First-principles data

- orthorhombic Pd6AgAl2 (Fmmm), on the lattice of Pd6CuAl2: DFT-PBEsol D(E) averaged from about 0.2 eV below to about 0.2 eV above EF 0.345 states/eV per atom, G_VRH 62.61 GPa, E_Hill 171.7 GPa, Voigt-Reuss-Hill Poisson ratio ν_VRH 0.371, speed of sound (longitudinal, polycrystalline) 5.362 km/s, polycrystalline transverse sound velocity 2.425 km/s